Computed values

[r²SCAN on HSE06 geometries] monoclinic HfO2 in P21/c, Sc on Hf's site next to W on Hf's site, charge +2, spin 1/2, about C1 symmetry, nucleus: Hf with 7 O at 2.04 to 2.25 Å, 2.25 Å from the atom with the most spin (remark: the isotropic part lacks core polarization): Hf-177 isotropic HFCC = -13.1 MHz, axial part (A∥ − A_iso)/2 of the ¹⁷⁷Hf hyperfine tensor = -0.50 MHz